Calculated properties

## non-crystalline InGaZnO4, In atom (bonded to 5 O; 3.67 Å from the defect) at an O vacancy (charge +2; the missing O was bonded to 1 In, 1 Ga and 1 Zn; nearest metals Ga at 2.3 Å, In at 2.5 Å, Zn at 2.7 Å, Ga at 2.7 Å and Ga at 3.2 Å)
r2SCAN meta-GGA results
remark: such values missed their lab check, which had only other elements; a learned potential made the glass
indium-115 quadrupolar coupling C_Q: -119 MHz
η (EFG): 0.67